Crystal, System, Functional, Remark, Result
clean (0001) facet of Ru, "reaction [CHO2]* + HfCp(NMe2)3 → NMe2* + [CHO2]Hf(C5H5)(NMe2)2* (HfCp(NMe2)3 = (cyclopentadienyl)tris(dimethylamido)hafnium) at a full inhibitor layer of HCOOH (bound by HCOOH → CHO2* + ½ H2; 7.6 per nm²), 1.57 nm² surface unit cell, gas-phase pressure of 10 Pa", transition-state theory on r2SCAN+rVV10, "not checked against measurements; a surface atom is drawn up, over an unknown barrier; from a constrained structure, not a true saddle; with estimated vibrations", "log10 A (s⁻¹), reaction from the adsorbed state, 250 °C 8.4; log10(k/s⁻¹) from the adsorbed state at 250 °C -32.8"
methyl-functionalized amorphous SiO₂ (model of SiOCH) with 2.8 Si-CH₃/nm² and 1.4 OH/nm², "reaction OH* + Si(nBu)(OH)3 → C4H11O3Si* + H2O (Si(nBu)(OH)3 = butyltrihydroxysilane), 1.45 nm² surface unit cell, gas-phase pressure of 10 Pa", transition-state theory on r2SCAN+rVV10, this method missed its lab check on sticking probabilities; one patch of a glass that a learned potential made; the slab may have a lower form; with estimated vibrations, "log10 A (s⁻¹), reaction from the adsorbed state, 250 °C 12.5; log10(k/s⁻¹) from the adsorbed state at 250 °C -0.5"
amorphous HfO2 with 6.7 OH per nm², "reaction [C6H5N]H* + Ru(EtCp)2 → [C6H5N]Ru(EtCp)* + EtCpH (Ru(EtCp)2 = bis(ethylcyclopentadienyl)ruthenium) at a full inhibitor layer of aniline (bound by aniline + OH* → C6H6N* + H2O; 4.2 per nm²), less one molecule per cell,, 1.19 nm² cell, gas at 10 Pa", transition-state theory on r2SCAN+rVV10, not checked against measurements; one patch of a glass that a learned potential made; with estimated vibrations, "log10 A (s⁻¹), reaction from the adsorbed state, 250 °C 12.5; log10(k/s⁻¹) from the adsorbed state at 250 °C -14.1"
amorphous Al2O3 with 7.2 OH per nm², "reaction [C4H12NSi]* + Ru(tmm)(CO)3 → [C4H12NSi]Ru(tmm)(CO)2* + CO (Ru(tmm)(CO)3 = tricarbonyl(trimethylenemethane)ruthenium) at a full inhibitor layer of bis(dimethylamino)dimethylsilane (bound by SiMe2(NMe2)2 + H* → SiC4H12N* + C2H7N; 1.8 per nm²), less one molecule per cell,, 1.11 nm² cell, gas at 10 Pa", transition-state theory on r2SCAN+rVV10, not checked against measurements; an unconfirmed saddle; one patch of a glass that a learned potential made; the slab has a lower form; with estimated vibrations, "log10 A (s⁻¹), reaction from the adsorbed state, 250 °C 13.4; log10(k/s⁻¹) from the adsorbed state at 250 °C -6.2"
"amorphous Si₂N₂O substrate exposing 1.7 NH₂, 3.4 OH and 3.4 NH sites per square nanometer", "reaction N-H* + RuO4 → N-RuO3(OH)*, 1.18 nm² surface unit cell, gas-phase pressure of 10 Pa", transition-state theory on r2SCAN+rVV10, this method missed its lab check on sticking probabilities; an electron probably moves on adsorption; its edge-sharing tetrahedra may be unusually reactive; one patch of a glass that a learned potential made; the slab has a lower form; with estimated vibrations, "log10 A (s⁻¹), reaction from the adsorbed state, 250 °C 11.4; log10(k/s⁻¹) from the adsorbed state at 250 °C -0.5"
2×1-reconstructed Si(100) with both atoms of each dimer terminated by one H apiece, "reaction butanal → C4H8O(H)* (in which the surface's Si-H bond parts, with what it took from the surface in brackets), 1.18 nm² surface unit cell, gas-phase pressure of 10 Pa", transition-state theory on r2SCAN+rVV10, this method missed its lab check on sticking probabilities; with estimated vibrations, "log10 A (s⁻¹), reaction from the adsorbed state, 250 °C 11.3; log10(k/s⁻¹) from the adsorbed state at 250 °C 0.3"
"Cu₂O(100) model of the Cu native oxide, with 5.6 bridging OH sites per nm²", "reaction Ti(NMe2)4 → Ti(NMe2)3* + NMe2* (with further changes of bonds; Ti(NMe2)4 = tetrakis(dimethylamido)titanium), 1.43 nm² surface unit cell, gas-phase pressure of 10 Pa", transition-state theory on r2SCAN+rVV10, this method missed its lab check on sticking probabilities; with estimated vibrations, "log10 A (s⁻¹), reaction from the adsorbed state, 250 °C 10.6; log10(k/s⁻¹) from the adsorbed state at 250 °C 5.2"
amorphous InGaZnO₄ surface bearing 6.9 OH groups per nm², "reaction MoO2Cl2 → MoO2Cl* + Cl* at a full inhibitor layer of aniline (bound by aniline + OH* → C6H6N* + H2O; 4.3 per nm²), 1.16 nm² surface unit cell, gas-phase pressure of 10 Pa", transition-state theory on r2SCAN+rVV10, not checked against measurements; an unconfirmed saddle; one patch of a glass that a learned potential made; the slab has a lower form; with estimated vibrations, "log10 A (s⁻¹), reaction from the adsorbed state, 400 °C 12.7; log10(k/s⁻¹) from the adsorbed state at 400 °C 7.3"
bare TiN(100) slab, "reaction Mo(C6H6)2 → C12H11Mo* + H* (by C-H scission, on the surface's metal atoms) at a full inhibitor layer of acetic acid (bound by AcOH → C2H3O2* + ½ H2; 5.6 per nm²), 1.78 nm² surface unit cell, gas-phase pressure of 10 Pa", transition-state theory on r2SCAN+rVV10, "not checked against measurements; from a constrained structure, not a true saddle; with estimated vibrations", "log10 A (s⁻¹), reaction from the adsorbed state, 250 °C 12.7; log10(k/s⁻¹) from the adsorbed state at 250 °C -29.8"
clean (111) facet of Cu, "reaction Ta(NMe2)5 → Ta(NMe2)4* + NMe2* (Ta(NMe2)5 = pentakis(dimethylamido)tantalum) at a full inhibitor layer of butanethiol (bound by BuSH → C4H9S* + ½ H2; 6.1 per nm²), 1.48 nm² surface unit cell, gas-phase pressure of 10 Pa", transition-state theory on r2SCAN+rVV10, "not checked against measurements; a higher saddle may lie on the way; a surface atom is drawn up, over an unknown barrier; from a constrained structure, not a true saddle; with estimated vibrations", "log10 A (s⁻¹), reaction from the adsorbed state, 250 °C 14.1; log10(k/s⁻¹) from the adsorbed state at 250 °C -18.3"
amorphous Si3N4 with 4.3 NH2 and 4.3 NH per nm², "reaction [C6H4N3]* + Ru(EtCp)2 → EtCp* + [C6H4N3]Ru(EtCp) (Ru(EtCp)2 = bis(ethylcyclopentadienyl)ruthenium) at a full inhibitor layer of benzotriazole (bound by benzotriazole + NH2* → C6H4N3* + NH3; 3.4 per nm²), 1.16 nm² cell, gas at 10 Pa", transition-state theory on r2SCAN+rVV10, "not checked against measurements; from a constrained structure, not a true saddle; its edge-sharing tetrahedra may be unusually reactive; one patch of a glass that a learned potential made; the slab has a lower form; with estimated vibrations", "log10 A (s⁻¹), reaction from the adsorbed state, 250 °C 12.9; log10(k/s⁻¹) from the adsorbed state at 250 °C -69.8"
clean (110) facet of W, "reaction OctPO3H2 → C8H18O3P* + H* (by C-H scission; OctPO3H2 = octylphosphonic acid), 1.48 nm² surface unit cell, gas-phase pressure of 10 Pa", transition-state theory on r2SCAN+rVV10, this method missed its lab check on sticking probabilities; crowded by its periodic images; with estimated vibrations, "log10 A (s⁻¹), reaction from the adsorbed state, 250 °C 13.3; log10(k/s⁻¹) from the adsorbed state at 250 °C 6.4"
"hydroxylated monoclinic ZrO2(-111), with 4.5 bridging OH per nm²", "reaction RuCpEt(CO)2 → Ru(C5H5)(CO)2* + Et* (RuCpEt(CO)2 = dicarbonyl(cyclopentadienyl)(ethyl)ruthenium), 1.33 nm² cell, gas at 10 Pa", transition-state theory on r2SCAN+rVV10, this method missed its lab check on sticking probabilities; a higher saddle may lie on the way; a lower path may exist; the saddle covers only part of the step; with estimated vibrations, "log10 A (s⁻¹), reaction from the adsorbed state, 250 °C 13.5; log10(k/s⁻¹) from the adsorbed state at 250 °C -5.2"
amorphous TiO₂ surface bearing 4.1 OH groups per nm², "reaction Mo(MeCp)(CO)2(NO) → Mo(CO)2(NO)* + MeCp* (Mo(MeCp)(CO)2(NO) = dicarbonyl(methylcyclopentadienyl)(nitrosyl)molybdenum), 1.46 nm² surface unit cell, gas-phase pressure of 10 Pa", transition-state theory on r2SCAN+rVV10, this method missed its lab check on sticking probabilities; a lower path may exist; one patch of a glass that a learned potential made; the saddle may be that of another motion; with estimated vibrations, "log10 A (s⁻¹), reaction from the adsorbed state, 250 °C 12.8; log10(k/s⁻¹) from the adsorbed state at 250 °C -4.5"
bare RuO₂(110) slab, "reaction aniline → NHPh* + H* (by N-H scission), 1.18 nm² surface unit cell, gas-phase pressure of 10 Pa", transition-state theory on r2SCAN+rVV10, this method missed its lab check on sticking probabilities; r2SCAN+rVV10's magnetism here may be an artefact, "log10 A (s⁻¹), reaction from the adsorbed state, 250 °C 12.8; log10(k/s⁻¹) from the adsorbed state at 250 °C 10.4"
clean (110) facet of Mo, "reaction Mo(CO)6 → Mo(CO)5* + CO* at a full inhibitor layer of ethanethiol (bound by EtSH → C2H5S* + ½ H2; 5.9 per nm²), less one molecule per cell,, 1.54 nm² surface unit cell, gas-phase pressure of 10 Pa", transition-state theory on r2SCAN+rVV10, "not checked against measurements; from a constrained structure, not a true saddle; the inhibitors move aside, over an unknown barrier; the top may be a constrained point on the way into the layer; with estimated vibrations", "log10 A (s⁻¹), reaction from the adsorbed state, 250 °C 10.8; log10(k/s⁻¹) from the adsorbed state at 250 °C -2.3"